DFT results

We ran r²SCAN+U on kagome-staircase manganese orthovanadate (131) and found that its specific surface energy is 0.76 J/m2.

We ran DFT-r2SCAN on the (331) surface of ZrCu2Zn in Fm-3m and found that its specific surface energy is 1.88 J/m2.

We ran r²SCAN+U+rVV10 on calcite-type vanadium borate (10-14) in R-3c, No. 167 and found that its specific surface energy is 1.26 J/m2.

When the (112) surface of HfVGe in P4/nmm is calculated with DFT-PBEsol, the specific surface energy is 2.42 J/m2.

When Cu2MgSnTe4 (101) in I-42m, No. 121 is calculated with DFT-r2SCAN, the specific surface energy is 0.40 J/m2.

We ran DFT-r2SCAN on ZnMn2Te4 (210) in Fd-3m, No. 227 and found that its specific surface energy is 0.39 J/m2.

We ran DFT-r2SCAN on chalcopyrite BeSnAs2 (110) and found that its specific surface energy is 0.83 J/m2.

We ran DFT-r2SCAN on the (103) surface of NaAu2Al2 in P4/nmm and found that its specific surface energy is 0.78 J/m2.

When La7Ta8SbO8N16 (100) in P1, No. 1 is calculated with DFT-r2SCAN, the specific surface energy is 1.40 J/m2.

When SrCa3Ni4(SO4)8 (001) in C2, No. 5 is calculated with DFT-r2SCAN, the specific surface energy is 0.58 J/m2.

We ran DFT-r2SCAN on palladium pyrophosphate (100) in C2/c, No. 15 and found that its specific surface energy is 0.74 J/m2.

When LaAu (102) in Pnma, No. 62 is calculated with DFT-r2SCAN, the specific surface energy is 0.91 J/m2.

When Pt2Tl3 (01-12) in R-3c, No. 167 is calculated with DFT-r2SCAN, the specific surface energy is 0.52 J/m2.

We ran DFT-r2SCAN on Rh2Hg2B (010) in Cmcm, No. 63 and found that its specific surface energy is 0.50 J/m2.

We ran r²SCAN+rVV10 on chalcopyrite lithium aluminum telluride (102) and found that its specific surface energy is 0.51 J/m2.

We ran r²SCAN+D4 on rhombohedral antimony (11-20) in R-3m, No. 166 and found that its specific surface energy is 0.55 J/m2.